DFT results

Q: What does HSE06 on r2SCAN geometries give for an O atom (bonded to 2 In and 1 Ga; 2.56 Å from the defect) at interstitial H (charge -1; as H on metal; nearest metals In at 1.8 Å, In at 2.0 Å, Ga at 2.9 Å, In at 3.1 Å and In at 3.3 Å) in amorphous In-Ga oxide (In:Ga = 3:1) (remark: such values missed their lab check; a learned potential made the glass; usually not the lowest form at this charge)?
A: The C_Q(¹⁷O) is 4.80 MHz.

Task: estimate the HSE06 on r2SCAN geometries result for an O atom (bonded to 1 Ga and 2 Zn; 2.85 Å from the defect) at interstitial H (charge -1; as H on metal; nearest metals Ga at 1.6 Å, Ga at 2.4 Å, Zn at 3.0 Å, Zn at 3.2 Å and Zn at 3.3 Å) in gallium zinc oxide (amorphous, 1 Ga per 2 Zn) (remark: such values missed their lab check; a learned potential made the glass; usually not the lowest form at this charge; includes a lasting rearrangement of the glass; the sign means little, as η is near 1).
Answer: C_Q(¹⁷O) 4.96 MHz